| formula | symmetry | functional | mean distance from the Li site to its 12 nearest neighbours [Å] |
|---|---|---|---|
| monoclinic LiLaAu2Zn2 | C2/m, #12 | r2SCAN | 2.923 |
| monoclinic MnAu6Li | C2/m, #12 | PBEsol | 2.832 |